Be2AsBr [I-42d], germanium substituting for arsenic (Ge_As) / the study of a defect (r2SCAN+rVV10, along one configuration coordinate) / RT width of the acceptor PL band: 0.44 eV / defect Huang-Rhys factor S: 10.2